{"formula": "Y4SnN2S", "sg": "P-6m2", "xc": "r²SCAN", "phonon-limited resistivity at 300 K [μΩ cm]": 36.1}